Computed values

tetragonal CoGeOS (space group P4/nmm, tetragonal); vdW-DF3-opt2; mean atomic volume 17 A^3/atom
monoclinic CoCaS2O8 (space group C2/m, monoclinic), uniaxial strain ∥ [100]: -0.5%; HSE06 hybrid DFT; length of lattice vector a 8.045 angstrom; b 5.232 angstrom; length of lattice vector c 7.127 angstrom; calculated density 3.226 g/cm3; mean NN distance 1.581 angstrom; smallest first-neighbour distance of oxygen 1.446 angstrom
monoclinic PbSnBeMgAs4 (space group C2, monoclinic), C2 site ordering; TM (remark: doubtful: it includes the strain energy of another functional's geometry); energy relative to the ordered I-4 structure -6.691 meV/atom
orthorhombic Ir2MnTa (space group Pmmm, orthorhombic), +1.5% (001) biaxial strain; PBEsol+DMFT (remark: not the ground state); largest paramagnetic-state d-shell local moment at long times 2.054 Bohr magnetons; largest equal-time local magnetic moment of any d shell 2.705 Bohr magnetons